Computed values

At the HSE06 at r2SCAN's lattice level, the complex formed by a Cu dopant on a Zn site and a S dopant on an O site in wurtzite ZnO (q = +2, point group C1) shows a bond length r(S–O) in the defect centre of 1.648 angstrom.